We ran HSE06 on the (10-10) surface of CdZn2Se3 in P31m (12.2 Å film) and found that its surface energy is 0.28 J/m2.

We ran MACE-MPA-0 (machine-learned potential) on the (111) surface of Mg2Sc6N in Fm-3m (5.2 Å film) and found that its surface energy is 1.04 J/m2.

We ran LDA on a (100)-oriented CaAg2GaS4 surface in I-42m (d_slab = 13.6 Å) (remark: doubtful: it includes the strain energy of another functional's geometry) and found that its surface energy is 0.57 J/m2.

When a (001)-oriented CoCu2Al4 surface in C2/m (d_slab = 8.0 Å) is calculated with r²SCAN, the surface energy is 1.09 J/m2.

When the (100) surface of Ag2Al in C2/c (7.1 Å film) is calculated with BEEF-vdW (remark: doubtful: it includes the strain energy of another functional's geometry), the surface energy is 0.96 J/m2.

We ran MACE-MPA-0 (machine-learned potential) on a (100)-oriented Ir8Co surface in I4/mmm (d_slab = 8.0 Å) and found that its surface energy is 2.88 J/m2.

We ran rMS-RPBEl on the (101) surface of PdIn4 in P4/nbm (4.3 Å film) (remark: doubtful: it includes the strain energy of another functional's geometry) and found that its surface energy is 0.55 J/m2.

We ran MACE-MPA-0 (machine-learned potential) on a (110)-oriented Sr2SnO4 surface in Cmce (d_slab = 5.2 Å) and found that its surface energy is 1.00 J/m2.

We ran rVV10 on the (0001) surface of Pt3Te8 in R-3 (10.8 Å film) (remark: doubtful: it includes the strain energy of another functional's geometry) and found that its surface energy is 0.50 J/m2.

We ran HSE06 on a (11-20)-oriented Hf4ZnAlN2 surface in P-6m2 (d_slab = 8.0 Å) (remark: doubtful: it includes the strain energy of another functional's geometry) and found that its surface energy is 2.13 J/m2.

When the (10-10) surface of Hf3Zr3AuSb2 in P-62m (6.7 Å film) is calculated with PBEsol, the surface energy is 1.86 J/m2.

When the (100) surface of Zr2PtGa2 in P4/mbm (16.2 Å film) is calculated with PBEsol, the surface energy is 2.07 J/m2.

When a (010)-oriented SnGeTe3 surface in Ima2 (d_slab = 6.3 Å) is calculated with PBEsol, the surface energy is 0.16 J/m2.

We ran MACE-MPA-0 (machine-learned potential) on the (001) surface of Zr6N2O in Pnnm (19.5 Å film) and found that its surface energy is 1.98 J/m2.

When a (010)-oriented Hf2CoAu surface in P21/m (d_slab = 4.2 Å) is calculated with SevenNet-l3i5 (machine-learned potential), the surface energy is 1.38 J/m2.

When a (0001)-oriented Ta4Mo3 surface in R-3m (d_slab = 19.6 Å) is calculated with r2SCAN-L, the surface energy is 2.84 J/m2.